When an O atom (bonded to 1 Ga and 2 Zn; 3.05 Å from the defect) at interstitial H (charge +1; as a hydroxyl; nearest metals Zn at 2.3 Å, Zn at 2.6 Å, Zn at 2.6 Å, Zn at 2.7 Å and Ga at 2.8 Å) in amorphous InGaZnO4 is calculated with DFT (r2SCAN) (remark: such values missed their lab check; a learned potential made the glass), the quadrupole coupling C_Q of ¹⁷O is 4.89 MHz and the field-gradient asymmetry η is 0.32.